DFT results

## La-doped wurtzite AlN with La on 16.7% of cation sites, single-domain (0001) epitaxial film, 0% biaxial strain, alloy modeled by one Al40La8N48 SQS
DFT-PBEsol results
remark: not checked against measurements
elastic stiffness constant C11: 268 GPa
elastic stiffness constant C12: 129 GPa
elastic stiffness constant C13: 104 GPa
elastic stiffness constant C33: 284 GPa
elastic stiffness constant C44: 73 GPa

## vapor-phase RuBr2(CO)2 splitting into neutral RuBr2(CO) and CO fragments
CCSD(T)//ωB97X-D3(BJ) results
remark: not checked against measurements
ΔE_diss(0 K): 1.69 eV

## aqueous cleavage of the Al-O bond of Al(OH)2(H2O)-OSi(OH)3 (a cluster model of a silicate of Al) by HO2⁻ (keeping its O-O bond), explicit solvation by 3 further H2O, 1 mol dm⁻³ etchant, mechanism in which the metal first coordinates the new ligand
r²SCAN-D4/SMD//B3LYP-D4 results
remark: this method missed its lab check; includes the metal's uptake of water; the metal may hold too few waters; forms with a further bridge, which can be much lower, were left out
relative Gibbs energy of the pre-reactive complex (25 °C, separated reactants as zero): -76.1 kJ/mol
Gibbs energy change at 25 °C on going from the separated reactants to transition state 1 (Al-O formation accompanied by 2 H transfers): -25.0 kJ/mol
Gibbs free energy of the first intermediate (bond intact, new non-water ligand on the metal) relative to the separated reactants at 25 °C: -68.3 kJ/mol
ΔG‡ of TS2 (2 H transfers) measured from the separated reactants at 25 °C: -20.1 kJ/mol
ΔG of the second intermediate vs. separated reactants (bond intact, new ligand other than H2O on the metal, 25 °C): -30.3 kJ/mol
ΔG(TS3, Al–O cleavage) vs. separated reactants at 25 °C: -22.1 kJ/mol

## amorphous mixed oxide of indium, gallium and zinc in the atomic proportions 2:3:1, O atom (bonded to 1 In and 2 Ga; 2.58 Å from the defect) at an O vacancy (charge 0; the missing O was bonded to 2 In and 1 Ga; nearest metals In at 2.2 Å, In at 2.3 Å, Ga at 2.9 Å, In at 3.0 Å and Zn at 3.4 Å)
HSE06 on r²SCAN geometries results
remark: such values missed their lab check; a learned potential made the glass; it may ionize in a larger cell
¹⁷O QCC (C_Q): 5.88 MHz

## MoF6/β-Si3N4(0001) adsorption system with site densities of 6.0 per nm² for NH2 and 6.0 per nm² for NH, coverage 0.67 per nm², reacted: split into MoNH2F5 (with NH2 from the surface, unbound) and F (on Si), 1 Mo-F bond opened
RPBE-D3//r²SCAN+rVV10 results
remark: not checked against measurements; other products may be lower
E_ads for reactive adsorption from the gas phase (negative if exothermic): -1.39 eV

## Si2H6_ad + Cl_ad → SiH3SiH2_ad + HCl_ad on TiSi(210) (Si-terminated, b < c < a)
r²SCAN+rVV10//rev-vdW-DF2 results
remark: the same calculation in rev-vdW-DF2 missed its lab check; an adsorbate has partly split; the barrier may be too low, as DFT didn't follow the whole path; the barrier may be far too high, as the path may not begin at the reactant's lowest pose
E_a relative to separately adsorbed reactants: 2.25 eV

## Hf substitutional at the S site of freestanding single-layer 2H-MoS2
rev-vdW-DF2 results
remark: such values missed their lab check
donor level (+1/0) above E_v: 0.13 eV
donor level (+1/0) below E_c: 1.60 eV
position of the +1/0 defect transition level relative to E_vac: -6.03 eV

## gas-phase dissociation Mo(allyl)2 → Mo(allyl) + allyl
PBE0-D3(BJ)//ωB97X-D3(BJ) results
remark: not checked against measurements; a ground state's spin is unsure
ΔE_diss(0 K): 3.12 eV

## aqueous cleavage of the Si-O bond of Si(OPO(OH)2)(OSiH3)2-OSiH3 (a cluster model of SiO2) by HF with H3O⁺, 3 extra explicit H2O, [preassociated etchant] = 1 M, associative mechanism
ωB97M-V/C-PCM//B3LYP-D4 results
remark: this method missed its lab check
relative Gibbs energy of the pre-reactive complex (25 °C, separated reactants as zero): 8.0 kJ/mol
G(TS1) − G(separated reactants) for Si–F bond formation with H transfer at 25 °C: 51.6 kJ/mol
Gibbs energy change from the separated reactants to the first intermediate (adduct) at 25 °C: 22.9 kJ/mol
ΔG‡(TS2, H transfer) measured from the separated reactants at 25 °C: 41.8 kJ/mol
G_rel of intermediate 2 (adduct, 25 °C, reference: reactants at infinite separation): 21.2 kJ/mol
ΔG(TS3, Si–O cleavage) vs. separated reactants at 25 °C: 24.6 kJ/mol

## O-deficient site (V_O) with added H close to the a-HfO2/a-InGaZnO4 interface, in the amorphous HfO2, 5.7 Å away from interface 1
DFT (r2SCAN) results
remark: one site in one model; a lower structure may be missing; the passivant doesn't stay bonded at the defect; includes a wider rearrangement of the stack; not checked against measurements
binding energy of H relative to a free H atom (positive if bound), Fermi level at the VBM of amorphous InGaZnO4: 4.97 eV
binding energy E_b referenced to an isolated H atom, positive for a bound state, for the Fermi level at the middle of the amorphous InGaZnO4 band gap: 4.22 eV
hydrogen binding energy (positive when bound, relative to the free atom) for E_F at the bottom of the conduction band of amorphous InGaZnO4: 3.46 eV

## gas-phase dissociative electron attachment e⁻ + AuCl(CNMe) → Au(CNMe) + Cl⁻, CNMe: methyl isocyanide
r²SCAN-D4//ωB97X-D3(BJ) results
remark: not checked against measurements
thermodynamic threshold energy at 0 K: 1.27 eV

## one Cu atom on an ideal, vacancy-free InSe ML membrane (freestanding), landing site, 64 atoms in the sheet supercell
HSE06+rVV10 on r²SCAN+rVV10 geometries results
remark: the spin state depends on the k-mesh
HOMO energy referenced to vacuum at the atom-bearing face: -4.30 eV
E_LUMO − E_vac (atom side): -4.14 eV

## anatase cell of 8 TiO2 units with 1 Y and 1 Sb occupying Ti positions, most stable ordering identified (P1), optimized at zero stress, undistorted anatase axes labeled so that a ≤ b, single-domain state at 0 K and fixed strain
r²SCAN+rVV10 with PBEsol's Born charges and ε∞ results
remark: this method missed its lab check; functionals disagree on whether it's polar; the cell is polar, so this may be a frozen ferroelectric's response
lowest eigenvalue of ε(0): 19.4
intermediate principal static dielectric constant: 36.5
maximum static dielectric eigenvalue ε_max: 64.8

## the gas-phase dissociative ionization e⁻ + TaF4(OtBu) → TaF3(OtBu) + F⁺ + 2 e⁻
r²SCAN-D4//ωB97X-D3(BJ) results
remark: not checked against measurements
thermodynamic threshold energy at 0 K: 23.68 eV

## polar orthorhombic HfO2 (Pca2₁) with N on 3.12% of anion sites, charge-compensated by vacancies on 1.56% of O sites, Hf32O61N2 supercell, -2% biaxial strain in the (111) film plane, monodomain, long axis in direction 1 and fluorite-referenced polarization in direction 3
r²SCAN+rVV10 results
remark: not checked against measurements
piezoelectric modulus d33,f of a laterally clamped film along the surface normal: -2.18 pm/V

## zirconium nitride (Fm-3m), free-standing [110] nanowire (d = 0.43 nm), wire stoichiometry Zr2N2, 4 atoms in the 1D unit cell
RPBE on rescaled r²SCAN geometries results
remark: this method missed its lab check on elements' work functions; counted from a Fermi level inside its gap
WF: 3.38 eV

## reaction Mo(N(CH3)2)4(g) + SiH4(g) → Mo(N(CH3)2)3(SiH3)(g) + HN(CH3)2(g)
ωB97X-D3(BJ) results
remark: a ground state's spin is unsure
entropy of reaction at 298 K and 1 bar: 66.7 J/(mol K)
ZPE correction to ΔH_rxn: 8.0 kJ/mol

## HfBr4 on the bare tungsten (110) surface, coverage 0.88 per nm², reacted: split into HfBr2 (on W) and 2 × Br (on W), 2 Br-Hf bonds opened
vdW-DF2 results
remark: the same calculation in r2SCAN+rVV10 missed its lab check; other products may be lower
E_ads for reactive adsorption from the gas phase (negative if exothermic): -2.00 eV

## SiH2(GeH3)-H + H2O (aqueous Si-H cleavage, SiGe cluster model), direct pathway with no adduct intermediate, in pure water, 3 extra water molecules treated explicitly
ωB97M-V/SMD//B3LYP-D4 results
remark: this method missed its lab check
relative electronic energy of the pre-reactive complex (separated reactants set to zero): -17.1 kJ/mol
electronic energy of the transition state relative to the separated reactants (Si-O forms, Si-H breaks and 4 H transfers): 90.6 kJ/mol
ΔE_elec of the product complex vs. separated reactants: -54.7 kJ/mol

## gaseous TeCl(OSiMe3)
PBE0-D3(BJ) results
distance from the central Te to the ligand Cl atom: 2.334 Å
distance from the central Te to the ligand O atom: 1.927 Å
intrinsic atomic orbital charge on the central Te: 0.73 e
QTAIM charge on the central Te: 1.02 e

## reaction IrH(PF3)4(g) + 1/2 Si2H6(g) → IrSi(s) + 4 PF3(g) + 2 H2(g)
rev-vdW-DF2 results
remark: this method missed its lab check, putting depositions too far uphill
electronic energy change of the reaction, ΔE: 0.42 eV
reaction free energy at 200 °C with each gas at 1 bar: -2.98 eV
reaction free energy at 300 °C with each gas at 1 bar: -3.61 eV
reaction free energy at 400 °C with each gas at 1 bar: -4.24 eV

## polar orthorhombic (Pca21) HfO2 with Ca on 3.12% of the cation sites and compensating vacancies on 1.56% of the O sites, (111) layer strained biaxially by +3%, random alloy modelled by a single Hf31CaO63 SQS, no domain walls, long axis as 1 and polarization direction as 3, fluorite taken as the nonpolar reference
DFT (r2SCAN) results
remark: not checked against measurements
elastic stiffness constant C44: 70 GPa
elastic stiffness constant C55: 25 GPa
elastic stiffness constant C66: 82 GPa

## loss of Cl⁻ from IrOCl4 on gas-phase electron attachment to leave neutral IrOCl3
CCSD(T)//ωB97X-D3(BJ) results
remark: not checked against measurements; some of this molecule's thresholds have a large triples correction
thermodynamic threshold energy at 0 K: -2.20 eV

## (010) 180° domain wall in orthorhombic Pca21 Hf0.857La0.071Ta0.071O2, tetragonal component switched, polar layers matched across the boundary, locally orthorhombic Pbca, one sample of random alloy disorder on 168 sites
r²SCAN+rVV10 results
average bond length of Hf in the domain interior: 2.151 Å
average bond length of La in the domain interior: 2.422 Å
average bond length of Ta in the domain interior: 2.074 Å
l_av(Hf), domain wall: 2.149 Å